DFT results

LiSbTe₂ (space group R-3m, No. 166) by r2SCAN+D3(BJ) -> volume 27.8 Å³/atom
YNiAl (space group P-62m) by LDA -> calculated band gap 0.00 eV